Computed values

Compound	Space group	System	Functional	Remark	Result
the gas-phase ion-pair formation e⁻ + SnF3(OH) → SnF2(OH)⁺ + F⁻ + e⁻	-	-	CCSD(T)//ωB97X-D3(BJ)	not checked against measurements	0 K thermochemical threshold energy 10.75 eV
GaAs (gallium arsenide)	-	hydrogen interstitial (H_i), charge 0, spin 1/2, about C3v symmetry, nucleus: Ga with 4 As at 2.44 to 2.46 Å, 5.86 Å from the atom with the most spin, mean of 3 alike	DD-PBE0 on HSE06 geometries	this charge is never the stable one	site spin magnetisation (Voronoi-cell integration) 0.014 electrons
gaseous SnMe(vinyl)	-	name: methyl(vinyl)tin	ωB97M-V//ωB97X-D3(BJ)	-	lowest-energy spin multiplicity 1
Bi2CoHf6	P-62m, #189	r2SCAN structure	HSE06 + Boltzmann transport with a constant mean free path	the same calculation in r2SCAN missed its lab check; so anisotropic that a polycrystal's value can lie far from the mean	ordinary low-field Hall coefficient R_H for B ∥ a at 295 K (negative for electrons) -2.36 ×10⁻¹⁰ m³/C; ordinary Hall resistivity per unit field ρ_H/B at 295 K for weak B along c (negative for electron-like conduction) 50.7 ×10⁻¹⁰ m³/C; orientation-averaged normal Hall coefficient at 295 K (low field, negative for n-type conduction) 15.3 ×10⁻¹⁰ m³/C
amorphous InGaZnO4	-	O atom (bonded to 2 In and 1 Ga; 3.00 Å from the defect) at interstitial H (charge -1; as a hydroxyl; nearest metals Zn at 2.4 Å, Zn at 2.5 Å, In at 2.6 Å, Zn at 3.0 Å and Ga at 3.4 Å)	r2SCAN	such values missed their lab check; a learned potential made the glass; metals trap two of the electrons, and in HSE06 such forms are almost never as stable as charge +1	C_Q(¹⁷O) 3.86 MHz; EFG tensor asymmetry 0.63
hydrogenated amorphous silicon carbide (SiC:H) with 42% H (modelled as Si40C44H60)	-	reaction Si-C + NH3 → Si-NH2 + H-C of one molecule with one Si-C bond, lowest found in a search over such bonds	r2SCAN on r2SCAN+rVV10 geometries	the same calculation in r2SCAN+rVV10 missed its lab check on reaction energies; the glass is a bond-switching model	product-state energy with the free molecule plus empty glass as the zero of energy (negative = more stable) -0.91 eV
gaseous VH	-	name: vanadium monohydride	ωB97M-V without VV10//ωB97X-D3(BJ)	-	magnitude of the dipole moment 2.79 D
neutral Be atom interacting with a neutral Co atom in vacuum	-	lowest electronic state found, head-on collision, by centre-of-mass energy	scalar-relativistic MP2	not checked against measurements	distance of closest approach at 30 eV 0.859 Å; distance of closest approach at 100 eV 0.649 Å; distance of closest approach at 300 eV 0.4617 Å; distance of closest approach at 1000 eV 0.2895 Å; distance of closest approach at 3000 eV 0.1749 Å
amorphous In-Ga-Zn oxide (In:Ga:Zn = 3:1:2)	-	O atom (neighbours Zn at 1.92 Å (which has 4 O), Zn at 2.08 Å (4 O), In at 2.17 Å (6 O), In at 2.24 Å (5 O); 1.94 Å from the defect) at an O vacancy (charge +2; the missing O was bonded to 2 In and 1 Zn; nearest metals Zn at 2.0 Å, In at 2.3 Å, In at 2.6 Å, Ga at 3.2 Å and Zn at 3.3 Å)	LAK with a full core hole on r2SCAN geometries	such values missed their lab check; a learned potential made the glass	change in oxygen K-edge X-ray absorption onset energy from that of the same atom without the defect 0.49 eV; E_centroid(with defect) − E_centroid(without defect) for the same atom's O K-edge absorption -0.15 eV
indium zinc oxide (amorphous, 1 In per 2 Zn)	-	O atom (bonded to 3 In and 1 Zn; 3.71 Å from the defect) at an O vacancy (charge +2; the missing O was bonded to 4 In; nearest metals In at 2.4 Å, In at 2.4 Å, In at 2.5 Å, In at 2.7 Å and Zn at 3.0 Å)	LAK on r2SCAN geometries	such values missed their lab check; a learned potential made the glass; the structure isn't a minimum in HSE06	C_Q(¹⁷O) 2.51 MHz
bare molybdenum(110)	-	reaction Mo(NtBu)2(NMe2)2 → Mo(NtBu)(NMe2)2* + NtBu* (Mo(NtBu)2(NMe2)2 = bis(tert-butylimido)bis(dimethylamido)molybdenum) at a full inhibitor layer of butanethiol (bound by BuSH → C4H9S* + ½ H2; 5.9 per nm²), 1.54 nm² cell	optB88-vdW//r2SCAN+rVV10	not checked against measurements; a surface atom is drawn up, over an unknown barrier; the top may be a constrained point on the way into the layer	transition-state energy relative to the separated reactants 7.91 eV; inhibitor-induced shift in transition-state energy (inhibited minus uninhibited surface, each at its best site) 12.13 eV
wurtzite AlN with Ca on 4.17% of the cation sites and V on 2.08% of the cation sites	-	stress-free, one quasi-random Al45Ca2VN48 cell, single domain	r2SCAN	the same calculation in r2SCAN+rVV10 missed its lab check	piezoelectric strain coefficient d33 5.9 pm/V; piezoelectric strain coefficient d31 -2.4 pm/V; piezoelectric strain coefficient d15 -2.6 pm/V; piezoelectric strain coefficient d33,f of a laterally clamped film, along c 4.34 pm/V